First-principles data

[PBE+D3(BJ)] InGaSe2 (space group R3m): calculated maximum gap around the Fermi energy = 0.303 eV, calculated energy gap between occupied and unoccupied states = 0.303 eV